r²SCAN ΔSCF on r²SCAN+rVV10 geometries run on bare, unpassivated (-111) surface of the monoclinic polymorph of HfO2, F atom (in F4Ta; bonded to Ta, and to Hf of the surface; F-Ta 2.00 Å, F-surface Hf 2.20 Å) of reacted TaF5 (split into F4Ta (on Hf and O) and F (on Hf)), θ = 0.76 nm⁻² (remark: not checked against measurements; other products may be lower) finished: core-level F 1s binding-energy shift (relative to F bonded to Ta in gaseous TaF5, a mean over 5 such atoms) = -2.37 eV, initial-state part of the F 1s shift (relative to F bonded to Ta in gaseous TaF5, a mean over 5 such atoms) = -0.86 eV, final-state (screening) part of the F 1s shift (relative to F bonded to Ta in gaseous TaF5, a mean over 5 such atoms) = -1.51 eV